{"compound": "Sr2ZnIn2", "space_group": "C2/m, #12", "system": "neutral In vacancy (next to 2 Zn), relative to the pure elements, supercell of 30 atoms", "method": "MACE-MPA-0 (machine-learned potential)", "defect formation enthalpy ΔHf [eV]": 1.24}
{"compound": "MgLa2MoO6", "space_group": "R-3, #148", "system": "neutral O vacancy, relative to the pure elements, supercell of 30 atoms", "method": "PBEsol", "defect formation enthalpy ΔHf [eV]": 5.42}